DFT results

formula, space group, case, method, remark, result
silicon, -, "complex formed by interstitial O and a substitutional C impurity (Oᵢ–C(Si)), charge 0, Cs symmetry, local vibrational mode: the 3rd highest of 5", r2SCAN, -, "harmonic frequency 628 cm-1; harmonic vibrational frequency (64-site supercell, single k-point) 612 cm-1; ω_harm (¹²C → ¹³C at the defect's C) 614 cm-1; harmonic LVM frequency ω with one ³⁰Si instead of ²⁸Si at a distance of 1.61 Å from the defect O atom 625 cm-1"
α-quartz SiO2, P3221, "interstitial N, charge 0, C1 symmetry, local vibrational mode: the only one, mainly a stretch of O-N", r2SCAN, "its lab check passed, but had no case like this; may lie within the host's longitudinal optical band", harmonic frequency 1280 cm-1; harmonic LVM frequency (defect nitrogen as ¹⁵N instead of ¹⁴N) 1257 cm-1; harmonic vibrational frequency with ¹⁸O substituted for ¹⁶O at an O site 1.32 Å from the defect N atom 1247 cm-1